We ran PBEsol ΔSCF on r²SCAN+rVV10 geometries on a W atom (bonded to 6 Cl, and to O of the surface) of intact adsorbed WCl6 on HfO2 (amorphous, 6.7 surface OH per nm²) (surface coverage 0.84 nm⁻²) (remark: not checked against measurements; one small patch, and a learned potential made the glass; at best metastable, as a reacted form is lower; a bond of the surface opens; less sure, as electrons probably drifted into a level that the hole pulls down; less sure for a transition metal in a compound) and found that its ΔEB(W 4f7/2) relative to W bound to 6 Cl in WCl6(g) is -3.10 eV.